PBEsol gives the (338)[1-10] symmetric tilt grain boundary in C11b MoSi2 (remark: not checked against measurements) a GB energy of 2.324 J m-2.
PBE0-D3(BJ)//ωB97X-D3(BJ) predicts that gaseous OsI (name: osmium monoiodide) (remark: not checked against measurements; includes a large, rough spin-orbit shift; not a one-electron transition, so may not be a spectrum's first strong band; probably a little low, as the bonds to iodine come out too short) has an electron affinity at the fixed neutral geometry of 1.70 eV and a VDE of the anion of 2.00 eV.
r2SCAN gives the coherent twin boundary on (111) in SiC (space group F-43m) (a rotation twin, under 2% compressive biaxial strain in the plane) an excess volume per unit fault area, ΔV/A of 0.007 Å and a −eΔφ across the fault, going toward the cation face (φ = electrostatic potential) of 0.108 eV.
PBE0-D3(BJ)//ωB97X-D3(BJ) predicts that the gas-phase dissociative ionization e⁻ + HfCp2(OH)2 → HfCp2(OH)⁺ + OH + 2 e⁻ (remark: not checked against measurements) has a thermodynamic energy threshold E$_{thr}$ at 0 K of 10.16 eV.